{"compound": "orthorhombic MgCd2Se3", "space_group": "Immm", "method": "DFT-PBEsol", "ρ_calc [g/cm3]": 6.183, "mean nearest-neighbour distance [Å]": 2.771, "lattice parameter along the a axis [Å]": 3.948, "length of lattice vector b [Å]": 5.581, "lattice parameter c [Å]": 11.85, "average distance from the Se site to its 6 nearest neighbors [Å]": 2.792}
{"compound": "hexagonal MnCoSSe", "space_group": "P-6m2", "method": "DFT-PBE", "remark": "doubtful", "ρ_calc [g/cm3]": 6.068, "mean nearest-neighbour distance [Å]": 2.458, "lattice parameter along the a axis [Å]": 3.566, "lattice parameter c [Å]": 22.35, "average distance from the Mn site to its 8 nearest neighbors [Å]": 2.659}
{"compound": "MoRh", "space_group": "P4/mmm", "method": "DFT-PBEsol", "ρ_calc [g/cm3]": 11.59, "mean nearest-neighbour distance [Å]": 2.712, "lattice parameter along the a axis [Å]": 2.712, "lattice parameter c [Å]": 3.876, "average distance from the Rh site to its 14 nearest neighbors [Å]": 2.880}
{"compound": "spinel cadmium thiochromite", "space_group": "Fd-3m", "system": "ferromagnetic (001) planes stacked antiferromagnetically", "measured": "CdCr2S4 (spinel, Fd-3m): density 4.259 g/cm³ (theoretical density of fully dense material)", "method": "DFT-r2SCAN", "ρ_calc [g/cm3]": 4.213, "mean nearest-neighbour distance [Å]": 2.435}